First-principles data

[DFT-r2SCAN] TaYON2 in Cc, monoclinic: max. P-wave velocity VP over all directions = 7.00 km s⁻¹
[r²SCAN+rVV10] KBICl3 in Cm: calculated VBM–CBM gap = 4.7 eV
[VASP (PBE) and PyCCE] 3C-SiC:NV⁻ (3% C-13, 4.7% Si-29) at an applied strain of (+2, +2, +2)%: contact hyperfine parameter a for ¹³C on site C1 = 34.2 MHz, mean number of nuclear memory spins per centre = 0.786, T2* (Ramsey) = 1.62 µs
[DFT-r2SCAN] PdPb2Cl6 in C2/m, monoclinic: heat of formation = -1.1 eV atom⁻¹
[r²SCAN+rVV10] RbSiN2H in Pca21, orthorhombic: magnetic moment per atom = 0.0 μ_B/atom
[r²SCAN+rVV10] La8Ca3N9H2(010) surface in C2/m, monoclinic: surface energy = 0.8 J/m^2
[HSE (32% exact exchange)] Sn center in Al16Ga30In2N48 at +0.6% lattice strain: excess energy over the unstrained binary constituents = 23 meV per cation
[r²SCAN+rVV10] Li3N in Pm-3m, cubic: ρ = 1.01 g/cc, energy above the lowest-energy combination of other phases = 15 meV atom⁻¹, cohesive energy of the solid = 2.86 eV atom⁻¹ [lab value: Li3N (P6/mmm): density = 1.27 g/cm³]